First-principles data

With r2SCAN+rVV10, we obtain for the (010) facet of orthorhombic zirconium pentatelluride (Cmcm) (terminated by 2 Te over Te) an outer atoms move out from slab middle (Te) of 0.00 Å.